Task: estimate the PBEsol on HSE06 geometries result for the (Si_Hf–S_O) defect complex in monoclinic HfO2 in P21/c, no. 14 (charge -1, spin 1/2, on the O site with 4 Hf at a mean 2.20 Å, about C1 symmetry, nucleus: O with 3 Hf at 2.08 to 2.15 Å, 2.72 Å from the atom with the most spin) (remark: this charge is never the stable one).
Answer: isotropic hyperfine parameter a for ¹⁷O -28.4 MHz, A_dip(¹⁷O) (A∥ = A_iso + 2A_dip) -2.40 MHz, ¹⁷O quadrupolar coupling constant C_Q 0.73 MHz and net spin within the atom's Voronoi cell 0.037 electrons